Calculated properties

## rhombohedral LaAlO3 (R-3c), Y on Al's site
DFT-r2SCAN results
minimum Y–O interatomic distance in charge state +1: 2.10 Å
distance of the Y atom from the lattice site, charge +1: 0.04 Å
minimum Y–O interatomic distance in charge state 0: 2.11 Å
distance of the Y atom from the lattice site, charge 0: 0.00 Å